| compound | case | theory | result |
|---|---|---|---|
| gaseous Si(OH)(OtBu)⁺ | doublet, cation of: (tert-butoxo)(hydroxo)silicon | ωB97X-D3(BJ) | Hirshfeld charge of the silicon atom 0.77 e; net Hirshfeld charge of the hydroxide ligand 0.03 e; sum of Hirshfeld atomic charges over the tert-butoxido ligand 0.20 e; spin population (Hirshfeld) of the silicon atom 0.70; Hirshfeld spin on the coordinated OH group 0.13; net spin population on the t-butoxy moiety from Hirshfeld partitioning 0.16 |
| gaseous SiCl2(OtBu)⁺ | singlet, cation of: (tert-butoxo)dichlorosilicon | ωB97X-D3(BJ) | Hirshfeld charge of the silicon atom 0.67 e; Hirshfeld net atomic charge on each chlorine 0.08 e; sum of Hirshfeld atomic charges over the tert-butoxido ligand 0.16 e |
| gaseous SiCl2(OH)2 | name: dichlorodihydroxysilane | ωB97X-D3(BJ) | Hirshfeld charge of the silicon atom 0.47 e; Hirshfeld net atomic charge on each chlorine -0.12 e; net Hirshfeld charge per coordinated OH group -0.11 e |
| gaseous SiHFBrI | name: bromofluoroiodosilane | ωB97X-D3(BJ) | Hirshfeld charge of the silicon atom 0.35 e; Hirshfeld charge of the hydrogen atom -0.05 e; Hirshfeld charge of the fluorine atom -0.19 e; Hirshfeld charge of the bromine atom -0.07 e; Hirshfeld charge of the iodine atom -0.04 e |
| gaseous SiH(NH2)3 | name: triaminosilane | ωB97X-D3(BJ) | Hirshfeld charge of the silicon atom 0.42 e; Hirshfeld charge on the terminal H atom bonded to the central Si -0.09 e; Hirshfeld charge per amido ligand -0.11 e |
| gaseous SiF3(OAc) | name: (acetato)trifluorosilane | ωB97X-D3(BJ) | Hirshfeld charge of the silicon atom 0.66 e; Hirshfeld net atomic charge on each fluorine -0.17 e; Hirshfeld charge on the acetato ligand -0.14 e |
| gaseous Si(allyl)Me3⁺ | doublet, cation of: (allyl)trimethylsilane | ωB97X-D3(BJ) | Hirshfeld charge of the silicon atom 0.47 e; net charge on the allyl group from Hirshfeld population analysis 0.52 e; Hirshfeld fragment charge per coordinated methyl group 0.00 e; spin population (Hirshfeld) of the silicon atom 0.10; Hirshfeld spin population on the allyl ligand 0.84; Hirshfeld spin population of each methyl group bound to the central atom 0.01 |
| gaseous SiClBrI2 | name: bromochlorodiiodosilane | ωB97X-D3(BJ) | Hirshfeld charge of the silicon atom 0.22 e; Hirshfeld charge of the chlorine atom -0.09 e; Hirshfeld charge of the bromine atom -0.07 e; Hirshfeld net atomic charge on each iodine -0.03 e |
| gaseous SiH3Et⁺ | doublet, cation of: ethylsilane | ωB97X-D3(BJ) | Hirshfeld charge of the silicon atom 0.55 e; Hirshfeld charge per terminal H on the central Si atom -0.01 e; q_Hirshfeld(Et) 0.47 e; spin population (Hirshfeld) of the silicon atom 0.25; integrated spin density per monoatomic H ligand of the central Si (Hirshfeld partitioning) 0.02; net Hirshfeld spin population (α − β) on CH2CH3 0.69 |
| gaseous Si(NCO)3 | name: tris(isocyanato)silicon | ωB97X-D3(BJ) | Hirshfeld charge of the silicon atom 0.52 e; Hirshfeld charge on each isocyanato ligand -0.17 e; spin population (Hirshfeld) of the silicon atom 0.68; Hirshfeld spin population on each isocyanato ligand 0.11 |
| gaseous SiCl3Br | name: bromotrichlorosilane | ωB97X-D3(BJ) | Hirshfeld charge of the silicon atom 0.32 e; Hirshfeld net atomic charge on each chlorine -0.09 e; Hirshfeld charge of the bromine atom -0.06 e |
| gaseous SiF3(O2CH)⁻ | doublet, anion of: trifluoro(formato)silane | ωB97X-D3(BJ) | Hirshfeld charge of the silicon atom 0.49 e; minimum Hirshfeld charge on a single F atom -0.29 e; most positive F net atomic charge by Hirshfeld partitioning -0.26 e; Hirshfeld charge on the formato ligand -0.68 e; spin population (Hirshfeld) of the silicon atom 0.04; minimum Hirshfeld atomic spin population ρ_s(F) 0.00 |
| gaseous SiH(NCO) | name: hydrido(isocyanato)silicon | ωB97X-D3(BJ) | Hirshfeld charge of the silicon atom 0.30 e; Hirshfeld charge of the hydrogen atom -0.10 e; Hirshfeld charge on the isocyanato ligand -0.20 e |
| gaseous SiMe2(OEt) | name: ethoxodimethylsilicon | ωB97X-D3(BJ) | Hirshfeld charge of the silicon atom 0.31 e; lowest Hirshfeld charge on a single methyl ligand -0.09 e; most positive Hirshfeld partial charge among the CH3 ligands -0.07 e; Hirshfeld fragment charge of the ethoxido ligand -0.15 e; spin population (Hirshfeld) of the silicon atom 0.72; lowest integrated Hirshfeld spin density on a single CH3 ligand 0.08 |
| gaseous SiMeBr2⁺ | singlet, cation of: dibromo(methyl)silicon | ωB97X-D3(BJ) | Hirshfeld charge of the silicon atom 0.56 e; Hirshfeld charge on the CH₃ ligand 0.14 e; Hirshfeld net atomic charge on each bromine 0.15 e |
| gaseous SiCl⁻ | triplet, anion of: chlorosilylidyne radical | ωB97X-D3(BJ) | Hirshfeld charge of the silicon atom -0.61 e; Hirshfeld charge of the chlorine atom -0.39 e; spin population (Hirshfeld) of the silicon atom 1.84; spin population (Hirshfeld) of the chlorine atom 0.16 |